Calculations on the neutral N vacancy (VN) in AlBNAs in #1 (36 atoms per supercell) with DFT (r2SCAN) yield a DOS near E_F (about ±0.4 eV) of 0.143 states/eV per atom.
With DFT (r2SCAN), we obtain for a 2D form of ordered InSe₀.₅S₀.₅ in #186 (layer count 2) (remark: doubtful) an electron affinity χ of 4.65 eV.
Calculations on the phenacite-type Ge₃N₄(0001) surface (t_film = 7.7 Å) with DFT (PBEsol) yield a VBM depth below vacuum of 5.99 eV.
Calculations on a Hf-on-Nb substitution (HfNb) (3-fold site) in NbTa₂N₃ in #143 (substituted fraction x = 1/6) with DFT (PBEsol) yield a DOS near E_F (about ±0.4 eV) of 0.092 states/eV per atom.
Calculations on a vanadium-on-Ti substitution in Mo₂Nb₃TiC₃ in #156 (substituted fraction x = 1/4) with LAK yield a DOS near E_F (about ±0.4 eV) of 0.457 states/eV per atom.
Calculations on the VZrN₂(101̄0) surface in #166 (t_film = 4.5 Å) with DFT (r2SCAN) yield an average nearest-neighbour interatomic distance of 1.977 Å, a vertical distance between the film's topmost and bottommost nuclei of 3.646 Å and a closest atom–atom distance of 1.845 Å.
With r²SCAN+rVV10, we obtain for Au substituting for Pt (6-fold site) in KPt2Se3 in R-3m (1 in 8) (remark: doubtful) a cell spin magnetic moment of 1 μB and a maximum spin magnetic moment on a single atom of 0.193 μB.
Calculations on a Na-on-Mg substitution (NaMg) in Mg₃CaO₈ in #148 (substituted fraction x = 1/12) with PET-OMAD-S+D3(BJ) (machine-learned potential) yield an energy of substitution of 3.29 eV.
With DFT-LDA, we obtain for a C-on-Ge substitution (CGe) (site 4 of 5) in ordered Si₀.₁₂₅Ge₀.₈₇₅ in #38 (substituted fraction x = 1/28) a calculated E_gap (HOMO-LUMO) of 0.000 eV.
Measurements on AlAs (F-43m) find an ionisation energy of 6 eV. Calculations on the zinc-blende AlAs(110) surface in #216 (t_film = 18.1 Å) with HSEsol yield a VBM depth below vacuum of 5.83 eV.
Calculations on the neutral Ru vacancy (VRu) (14-fold site) in Al₆NiRh₂Ru₃ in #12 (relative to the pure elements, supercell of 24 atoms) with PET-OMAD-S (machine-learned potential) yield a defect formation energy of 1.34 eV.
With DFT (PBE), we obtain for a (001) film of HfTa2C3 (about 10 Å thick ({110} on the underlying cubic axes), with W for the outermost Ta) an average nearest-neighbour interatomic distance of 2.187 Å, a thickness d from the bottommost to the topmost atom of 8.067 Å and a minimum distance d_min from a substitution site to any atom in the rest of the slab of 2.072 Å.
Calculations on a neutral Se-on-Ge antisite in rhombohedral GeSe in R3m (32-atom cell) with rev-vdW-DF2 yield a mean outward displacement of first-shell atoms from the defect site of 0.211 Å and a largest atomic shift in the host crystal of 0.211 Å.
With DFT (PBE), we obtain for a P-on-S substitution (PS) (next to 3 Sn) in Sn₃HfS₈ in #166 (substituted fraction x = 1/32) a cell spin magnetic moment of 1 μB and a maximum spin magnetic moment on a single atom of 0.332 μB.
With DFT (r2SCAN), we obtain for the AlWN₂(112̄0) surface in #156 (t_film = 8.9 Å) a DOS near E_F (about ±0.2 eV) of 0.252 states/eV per atom.
Calculations on ordered Pt₂Ge₀.₅Si₀.₅ in #12 with DFT (PBE) (remark: doubtful: it includes the strain energy of another functional's geometry) yield an E_f of -0.45 eV/atom.
Calculations on neutral antisite Se on the Sn sublattice (SeSn) in SnPbSe₂ in #166 (relative to the pure elements, supercell of 28 atoms) with DFT (PBEsol) yield a defect formation energy of 2.06 eV.
With PET-MAD-S 1.6+D3(BJ) (machine-learned potential), we obtain for Hf2TiSi3C6 in Cm an arithmetic mean of the Voigt and Reuss shear moduli of 73.36 GPa, an E_Hill of 195.2 GPa, a frequency of the highest optical mode at Γ in the computed cell of 812.1 cm^-1, a mixing energy relative to HfSiC₂ and TiSiC₂ in the R3m structure of -7.752 meV per atom, a Poisson's ratio (Voigt–Reuss–Hill average) of 0.330 and an aggregate compressional wave velocity V_P of 6.818 km s⁻¹.
With DFT (r2SCAN), we obtain for a neutral Nb vacancy in TaNb2N3 in P-6m2 (under +1.5% of biaxial strain in the (0001) plane, 24-atom cell, from the pure elements) (remark: doubtful: it includes the strain energy of another functional's geometry) a defect formation energy of 3.88 eV.
With DFT (PBE), we obtain for KCsNO₈I in #119 (remark: doubtful) an average nearest-neighbour interatomic distance of 1.832 Å and a mean nearest-neighbour (NN) distance of cesium for a coordination number of 4 of 3.250 Å.
With DFT (r2SCAN), we obtain for the SnPdTh(110) surface in #216 (t_film = 11.9 Å) a work function of 3.50 eV.
Calculations on Zn3Ag in Imm2 with DFT (PBEsol) (remark: doubtful: the cell and its end members may not have kept one structure) yield a ΔH_mix from the P63/mmc end members Zn and Ag of -54.23 meV per atom.
When TiC (Fm-3m) is measured, the mean surface energy is 1.19 J/m² (polycrystal). With DFT (PBEsol), we obtain for the rock-salt TiC(001) surface in #225 (t_film = 8.6 Å) an E_surf of 1.89 J/m^2.
With HSE06@PBE, we obtain for a sheet of Re3Se4Cl in P-1 (1 layer) an electron affinity χ of 4.88 eV.
With DFT (PBEsol), we obtain for ordered Hf₀.₂₅Ti₀.₇₅Si in #47 a lattice parameter along the a axis of 3.672 Å, a lattice constant b of 4.234 Å, a unit-cell edge length c of 7.635 Å, a volumetric mass density of 6.077 g/cm³, an average nearest-neighbour interatomic distance of 2.630 Å and a mean nearest-neighbour (NN) distance of hafnium for a coordination number of 12 of 2.792 Å.
Calculations on a 2D form of ordered Hf₀.₅Zr₀.₅S₂ in #10 (layer count 2) with PBE+D3(BJ) yield a VBM depth below vacuum of 6.35 eV.
Calculations on the AlTh₂(101) surface in #140 (t_film = 9.0 Å) with DFT (r2SCAN) yield an average nearest-neighbour interatomic distance of 3.060 Å, a vertical distance between the film's topmost and bottommost nuclei of 7.375 Å and a closest atom–atom distance of 2.845 Å.
With rev-vdW-DF2, we obtain for a 2D form of GeSb₂Se₂Te₂ in #160 (1-layer) an average nearest-neighbour interatomic distance of 2.868 Å, a thickness d from the bottommost to the topmost atom of 10.97 Å and a lattice parameter along the a axis of 4.112 Å.
Calculations on Al₃PtCoRh in #71 with DFT (PBEsol) yield a DOS near E_F (about ±0.4 eV) of 0.371 states/eV per atom.
In experiments on Nb (Im-3m), the mean surface energy is 2.21 J/m² (at melting point, in vacuum, zero creep). Calculations on the (110) surface of Nb in Im-3m (4.7 Å film) with revPBE (remark: doubtful: it includes the strain energy of another functional's geometry) yield an E_surf of 2.01 J/m^2.
Calculations on the neutral O vacancy (VO) (site 1 of 2) in AlInSc₂O₆ in #146 (relative to the pure elements, supercell of 40 atoms) with DFT (r2SCAN) yield a defect formation energy of 6.06 eV.
With SCAN, we obtain for a 2D form of GeSb₂Te₄ in #160 (1-layer) (remark: doubtful) a VBM depth below vacuum of 5.24 eV.